Hf6AgSb2 (P-62m) / SevenNet-l3i5 (machine-learned potential) / lowest optical phonon frequency at Γ (imaginary shown as negative): 52.28 cm⁻¹
InAlS3, sheet / HSE06 / electron affinity (EA): 4.3 eV
Nb5Ba2O9 (P4/mmm), rubidium-for-barium substitution (Rb_Ba), 1 out of 4 / r2SCAN / substitution energy: 1.9 eV
Ag4BaSb2 (P42/mnm), (001) face, 11.2 Å thin film / r2SCAN+SOC (remark: doubtful: it includes the strain energy of another functional's geometry) / surface energy per unit area: 0.6 J/m2
MgYPd2 (P4/mmm), neutral Mg vacancy, 32-atom cell / r2SCAN / average outward displacement of the defect's nearest neighbors: 0.047 Å / maximum host-atom displacement: 0.211 Å
YbRh2Si2 (I4/mmm), neutral Si-on-Rh antisite, 25-atom cell, from the pure elements / PBEsol / E_f: 2.3 eV
CoZr6Si2 (P31m), neutral missing silicon atom (V_Si), 27-atom supercell / PBEsol / electronic density of states near the Fermi level (within about 0.4 eV): 1.068 states/eV per atom
Zn3CdMgTe5, (010)-oriented film, slab thickness of about 9 Å, indexed in the ordered cell, Te atoms nearest the surface replaced with S / r2SCAN / electron affinity (EA): 3.7 eV
Zn3HgTe4 (Cm) / Stillinger-Weber (force field) / K_0: 51 GPa
In2AlAsSb2 (I-4m2), (100) surface, 6.6 Å film / MS-B86bl / electron affinity (EA): 4.5 eV
Zr3Ge (P1) / r2SCAN / unit cell dimension a: 5.468 Å / b-axis lattice constant: 8.331 Å / lattice parameter c: 8.331 Å
Zn6TaTi2 (P6/mmm), (10-10) face, 6.3 Å thin film / HSE06 / electronic density of states near the Fermi level (within about 0.2 eV): 0.556 states/eV per atom